DFT results

- Ru(dmbd)(CO)3 adsorbed on Ru(0001) precovered with 5.0 O per nm², 1.59 nm² cell, dmbd: 2,3-dimethylbutadiene: optB88-vdW//rev-vdW-DF2 (remark: the same calculation in rev-vdW-DF2 missed its lab check on clean surfaces; a ligand is bound by another atom than usual; an adsorbed state may be short-lived) ΔΔE_ads vs. clean surface (positive = weaker binding) 0.87 eV